Simulation summary

r²SCAN on r²SCAN+rVV10 geometries run on am-HfO2 with a surface F concentration of 6.7 at./nm², surface Hf atom (bonded to 4 O and 2 F, and to F of the adsorbate; 3.4 Å below the adsorbate-free surface's top heavy atom) beside intact adsorbed WF6, adsorbed at a surface density of 0.84 × 10¹⁴ per cm² (remark: one small patch, and a learned potential made the glass; the surface is metastable, as it has a lower form; a bond of the surface opens) finished: Bader charge of Hf (ground state) = 2.72 e, Bader charge of Hf (with the core hole, counting its charge) = 2.90 e